Simulation summary

## β-Si3N4 (0001) with surface densities of 6.0 nm⁻² for NH2 and 6.0 nm⁻² for NH, Ta atom (bonded to 5 Cl, and to N of the surface) of intact adsorbed TaCl5, θ = 0.67 nm⁻²
r2SCAN ΔSCF on r2SCAN+rVV10 geometries results
remark: not checked against measurements; a bond of the surface opens; less sure for a transition metal in a compound
Ta 4f7/2 XPS shift due to initial-state effects, relative to Ta with 5 bonded Cl neighbors in TaCl5 vapor: -2.59 eV